the gas-phase dissociation MoCl4(OiPr)⁺ → MoCl4 + OiPr⁺ (rearranged) was studied in ωB97M-V//ωB97X-D3(BJ) (remark: not checked against measurements; far from the other functionals; the ion is at best metastable), where its 0 K dissociation energy equals -0.84 eV. Within ωB97M-V//ωB97X-D3(BJ), the gas-phase unimolecular decomposition of the InF(OH)₂ cation to In(OH)₂ + F⁺ (remark: not checked against measurements) is found to have a 0 K dissociation energy of 11.34 eV. Within r²SCAN-D4/SMD//B3LYP-D4 with no outer waters, the aqueous conversion of [Ga(C2H4NO2)(H2O)4]²⁺ (octahedral, singlet, ligand bound by 1 amine N and 1 carboxyl O) to [Ga(C2H5NO2)(OH)(H2O)4]²⁺ (octahedral, singlet, ligand bound by 1 carboxyl O, protonated at amine N) (balanced by liquid water; ligand, in any protonation state: glycinate) (remark: not checked against measurements) is found to have a standard Gibbs free energy change at 25 °C of -2.3 kJ mol⁻¹. substitutional Sn at a top-layer Si site of the Si-terminated tetragonal MoSi₂(112) surface was studied in rev-vdW-DF2, where its vertical position of Sn above the clean surface's outermost atoms equals 0.70 angstrom, its distance of Sn from the ideal lattice position equals 0.73 angstrom, its nearest-neighbor Sn–Si distance equals 2.85 angstrom, its nearest-neighbor Sn–Mo distance equals 2.89 angstrom, its net charge on tin (Bader partitioning) equals 0.29 e and its maximum displacement of the host atoms equals 0.14 angstrom. Within HSE06 hybrid DFT, a Pt interstitial in elemental silicon (minimum-energy configuration at every charge state) is found to have a relaxation volume in charge state 0 of 13.7 Å³, a slope of the defect formation energy versus biaxial strain in the (001) plane (tensile positive) for charge state 0 of -105 meV/%, a minimum ∂E_form/∂ε over orientations, uniaxial tension along [110] with lateral relaxation, charge state 0 of -53 meV/% and a strain derivative of the defect formation energy for uniaxial stress along [110] (tensile strain positive), charge state 0, maximum over defect orientations of -45 meV/%. Within r2SCAN meta-GGA, the I2 stacking fault on (0001) in zinc monoxide in No. 186 (10×10²⁰ e⁻/cm³ in the conduction band) (remark: not checked against measurements) is found to have a planar fault energy of 57.7 mJ/m². Interstitial Zn in ferroelectric LiTaO3 in R3c was studied in r²SCAN with HSE06 band edges (remark: a lower state may be missing; the guest may have taken a host atom's site; such peaks were too low in GaN), where its PL peak position for radiative hole capture by the +1 charge state equals 4.30 eV. the formation of Rh(CH₂CHCH₂)₂* and CH₃CHCH₂* from Rh(CH₂CHCH₂)₃* and H* on the Si-terminated (011) facet of MnP-type RhSi (b < a < c setting) was studied in rev-vdW-DF2 (remark: the saddle is only one stage's, and another may be higher; the barrier may be too low, as DFT didn't follow the whole path; DFT didn't follow the whole path), where its Rh–C distance in the transition state, breaking bond equals 2.95 angstrom, its carbon-hydrogen distance in the activated complex (bond being formed) equals 1.21 angstrom, its ν‡ (magnitude of the imaginary frequency, fixed slab) equals 40 cm-1, its net Bader charge of the adsorbate at the transition state equals -0.50 e and its zero-point energy correction to the forward activation energy equals 0.00 eV. a Ga dangling bond (backed by two As and one O) with added Cl near the interface of Al2O3 on Ga-terminated GaAs(001) (0.5 Å into the GaAs from interface 2, the lower cation-terminated (001) face of GaAs against Al2O3) was studied in HISS (remark: one site in one model; the site was built around H, so may be tight; a lower structure may be missing; not checked against measurements), where its binding energy of Cl relative to a free Cl atom (positive if bound), charge state 0 before and after binding equals 3.77 eV, its energy gain upon attaching an isolated chlorine atom with the electron chemical potential at the VBM of GaAs equals 2.73 eV, its binding energy relative to an isolated Cl atom with the Fermi level at midgap of GaAs (positive = bound) equals 3.54 eV and its Cl binding energy relative to the gas-phase atom (positive when bound, electron chemical potential at the GaAs CBM) equals 3.50 eV. The nearest metal to an H on metal at interstitial H (charge -1) in amorphous InGaZnO4 of low density (5.24 g/cm³) was studied in r²SCAN ΔSCF (remark: not checked against measurements; a learned potential made the glass; without the cell's charged background, about 0.2 eV higher per unit of positive charge; some sites include a lasting rearrangement of the glass; most sites probably have a lower form), where its ΔEB(In 3d) relative to the In average in the defect-free film (mean of 10 sites where the atom is In) equals -0.25 eV, its lowest In 3d chemical shift from the mean indium binding energy in the defect-free film (10 sites where the atom is indium) equals -0.59 eV, its ΔBE(In 3d) relative to the In mean in the defect-free film (max of 10 In sites) equals 0.42 eV, its chemical shift of the In 3d binding energy with respect to its average in the defect-free film, averaged over the 5 In atoms bound to 4 O and 1 H equals -0.23 eV and its chemical shift of the In 3d binding energy with respect to its average in the defect-free film, averaged over the 5 In atoms bound to 5 O and 1 H equals -0.27 eV. Within RPBE//rev-vdW-DF2, the reaction 4 [Al(N(CH3)2)3]2(g) + Ta(CH3)3Cl2(g) → Al3Ta(s) + 3 Al(N(CH3)2)2(CH3)(g) + 2 Al(N(CH3)2)2Cl(g) + 7 HN(CH3)2(g) + 7 CH3NCH2(g) (remark: this method missed its lab check, putting depositions too far uphill) is found to have a ΔE_rxn (electronic) of 9.18 eV, a Gibbs free energy of reaction at 200 °C and 1 bar partial pressure of each gas of -3.68 eV, a Gibbs free energy of reaction at 300 °C and 1 bar partial pressure of each gas of -6.17 eV and a Gibbs free energy of reaction at 400 °C and 1 bar partial pressure of each gas of -8.63 eV. The reaction O-H* + Ti(NMe2)4 → O-Ti(NMe2)3* + HNMe2 (Ti(NMe2)4 = tetrakis(dimethylamido)titanium) at a full inhibitor layer of (dimethylamino)trimethylsilane (bound by SiMe3(NMe2) + H* → SiC3H9* + C2H7N; 3.4 per nm²), less one molecule per cell, on amorphous TiO2 with 4.1 OH per nm² (1.46 nm² cell, gas at 10 Pa) was studied in transition-state theory on optB88-vdW//r²SCAN+rVV10 (remark: not checked against measurements; one patch of a glass that a learned potential made; with estimated vibrations), where its log10 of the net rate per site in s⁻¹ at 150 °C, ignoring competing reactions equals 4.2, its log10 of the net rate per site in s⁻¹ at 250 °C, ignoring competing reactions equals 4.2 and its log10 of the net rate per site in s⁻¹ at 350 °C, ignoring competing reactions equals 4.0.